PBEsol on HSE06 geometries run on monoclinic zirconium(IV) oxide, Si on the Zr site paired with the O self-interstitial (Si_Zr–Oᵢ), charge -1, spin 1/2, about C1 symmetry, nucleus: O with 4 Zr at 2.15 to 2.26 Å and 1 O at 2.37 Å, 3.95 Å from the atom with the most spin (remark: this charge is never the stable one) finished: isotropic hyperfine interaction with the oxygen-17 nucleus = -4.55 MHz, electron–nuclear dipolar coupling constant T for ¹⁷O (A∥ = A_iso + 2T) = -3.41 MHz, oxygen-17 quadrupole coupling constant (QCC) = 1.14 MHz, atomic spin population (Voronoi partitioning) = 0.020 electrons
r2SCAN on HSE06 geometries run on monoclinic HfO2 in P21/c, La on Hf's site next to interstitial Cu, charge -1, spin 1/2, about C1 symmetry, nucleus: O with 4 Hf at 2.08 to 2.32 Å and 1 Cu at 2.23 Å, 2.23 Å from the atom with the most spin (remark: this charge is never the stable one; in a test radical the isotropic part was over 25% off the all-electron value) finished: isotropic hyperfine interaction with the oxygen-17 nucleus = -65.9 MHz, electron–nuclear dipolar coupling constant T for ¹⁷O (A∥ = A_iso + 2T) = -11.5 MHz
DFT-HSE06 run on alpha-aluminum(III) oxide, Co on the Al site (Co_Al), charge +1, spin 1/2, about C3 symmetry, nucleus: O with 1 Co at 1.86 Å and 3 Al at 1.88 to 2.04 Å, 1.86 Å from the atom with the most spin, mean of 3 alike finished: isotropic hyperfine interaction with the oxygen-17 nucleus = -3.76 MHz, electron–nuclear dipolar coupling constant T for ¹⁷O (A∥ = A_iso + 2T) = -9.38 MHz, oxygen-17 quadrupole coupling constant (QCC) = -6.11 MHz, EFG asymmetry parameter η = 0.44, atomic spin population (Voronoi partitioning) = -0.002 electrons, integrated p spin density inside the atomic PAW sphere = -0.004 electrons
DD-PBE0 on HSE06 geometries run on HfZrO₄ (hafnium zirconate) in Pc, Al on the Zr site paired with La on the Zr site (Al_Zr–La_Zr), polar orthorhombic phase, Hf and Zr in alternate (001) planes, charge -1, spin 1/2, about C1 symmetry, nucleus: O with 1 O at 2.09 Å, 2 Hf at 2.14 to 2.21 Å and 1 Zr at 2.15 Å, with the most spin (remark: this charge is never the stable one) finished: isotropic hyperfine interaction with the oxygen-17 nucleus = -79.6 MHz, electron–nuclear dipolar coupling constant T for ¹⁷O (A∥ = A_iso + 2T) = -80.7 MHz, oxygen-17 quadrupole coupling constant (QCC) = -8.00 MHz, atomic spin population (Voronoi partitioning) = 0.502 electrons